DFT results

| crystal | space group | system | experiment | theory | remark | E_vac − EF [eV] |
|---|---|---|---|---|---|---|
| Co3Cu2Al8 | No. 65 | (110) surface plane, 6.5 Å thick layer | - | v2-sregTM | - | 4.31 |
| NbCo3 | - | (0001)-oriented slab, t ≈ 14 Å, outermost Co atoms replaced with Rh | - | vdW-DF2 | - | 5.43 |
| W2PtPd3 | - | (110)-oriented slab, about 9 Å thick, orientation given in the ordered crystal's axes, with copper in place of the outermost palladium | - | r²SCAN | - | 4.97 |
| Mg5Ag4Cu | No. 123 | (110) surface plane, 9.1 Å thick layer | - | r²SCAN | - | 4.02 |
| La4Sc | No. 139 | (101) surface plane, 3.6 Å thick layer | - | LDA | - | 3.09 |
| GdCo2B2 | No. 139 | (100) surface plane, 8.8 Å thick layer | - | PBEsol | - | 4.31 |
| Sr2Ag | No. 12 | (001) surface plane, 15.0 Å thick layer | - | HSE06 | - | 2.51 |
| PtAg2 | No. 164 | (10-11) surface plane, 4.6 Å thick layer | - | r2SCAN+SOC | - | 4.84 |
| Pt | - | (311) surface plane, 5.9 Å thick layer | Pt (fcc, Fm-3m): work function = 5.6 eV | LDA | - | 6.28 |
| Ni2CuAl3 | No. 123 | (110) surface plane, 4.1 Å thick layer | - | mTASK | doubtful: the run may have ended in a false, metastable or unconverged electronic or spin state | 4.52 |
| Hf2NbC3 | No. 164 | (10-10) surface plane, 5.6 Å thick layer | - | vdW-DF3-opt2 | - | 3.88 |
| TeSe2 | - | P_Se center in a sheet, 1/24 substitution | - | r²SCAN | - | 5.70 |
| TaSnSSe3 | - | Bi_Se center (next to 1 Sn and 2 Ta) in a sheet, 4.17% Bi doping | - | AM05 | doubtful | 5.09 |
| CoTi2Se4 | C2/m | (110) surface, 10.0 Å film | - | r²SCAN | doubtful | 4.93 |
| Mg4PdAu2 | - | (0001)-oriented slab, about 15 Å thick, orientation given in the ordered crystal's axes, with cadmium in place of the outermost magnesium | - | rev-vdW-DF2 | - | 4.30 |
| Pd2Au2Cu | No. 12 | (110) surface plane, 7.1 Å thick layer | - | r²SCAN | - | 4.83 |